Calculated properties

Task: estimate the r²SCAN result for Pb$_4$S$_3$Se (Pmmm, orthorhombic) (ε$_{biax}$ = -1.2% in the (001) plane).
Answer: energy relative to the unstrained cell 2.675 meV/atom and mean in-plane stress, positive in tension -1.299 GPa

Task: estimate the GGA-PBEsol result for AgCrO2 (C2/m) (+1.5% biaxial strain in the (010) plane, other dimensions held).
Answer: calculated band gap 0.6 eV
In experiments on unstrained AgCrO2 (R-3m), the band gap is 1.68 eV.

Task: estimate the HSE result for a 2D form of BiSbSe$_3$ (in-plane ε$_{xx}$ = ε$_{yy}$ = +1.2%) (remark: doubtful).
Answer: ionization potential 6.2 eV

Q: What does GGA-PBE give for MgF2 (Imma) (started as Imma)?
A: The density is 1.839 g/cm³, the mean distance to the nearest neighbour is 1.928 Å, the lattice constant a is 3.916 Å, the lattice constant b is 6.397 Å, the lattice constant c is 8.983 Å and the shortest distance from Mg to another atom is 1.886 Å.
In the lab, MgF2 (sellaite, rutile type, P42/mnm) shows a density of 3.177 g/cm³ (291 K, X-ray diffraction).

Task: estimate the GGA-PBEsol result for L10 NiFe (P4/mmm) (+3% biaxial strain in the (110) plane, other dimensions held) (remark: doubtful).
Answer: energy relative to the unstrained cell 25.30 meV/atom

Q: What does PBE+D3(BJ) give for WMo$_3$S$_3$Se$_5$ (P3m1, trigonal) (shear strain of +3% between the [0001] and [1$\bar{1}$00] directions)?
A: The mean distance to the nearest neighbour is 2.475 Å, the shortest distance from Mo to its first shell of neighbours is 2.407 Å and the longest distance from Mo to its first shell of neighbours is 2.525 Å.

Task: estimate the LDA result for TiInN2 (P4/mmm) (on the lattice of HfTiN2).
Answer: density of states at the Fermi level 0.369 states/eV per atom, mean Fermi velocity 4.817 10⁵ m/s, shear modulus (Hill average) 135.9 GPa, Young's modulus (Hill average) 355.1 GPa, elastic constant C11 485.9 GPa and elastic constant C12 200.3 GPa

Q: What does GW (G0W0 from PBE) give for GeSi$_3$ (R3m, rhombohedral)?
A: The calculated band gap is 1.0 eV.